C8H10BrNO in P-1, no. 2 was studied in r2SCAN+rVV10, where its average volume of carbon atoms by Bader partitioning equals 9.9 Å3, its average volume of hydrogen atoms by Bader partitioning equals 4.9 Å3, its average volume of oxygen atoms by Bader partitioning equals 16.7 Å3, its average volume of nitrogen atoms by Bader partitioning equals 12.9 Å3 and its average volume of bromine atoms by Bader partitioning equals 40.4 Å3. CsRbI2O6 in Pm, no. 6 was studied in r2SCAN meta-GGA, where its average volume of cesium atoms by Bader partitioning equals 33.2 Å3, its average volume of rubidium atoms by Bader partitioning equals 27.0 Å3, its average volume of iodine atoms by Bader partitioning equals 16.6 Å3 and its average volume of oxygen atoms by Bader partitioning equals 17.3 Å3.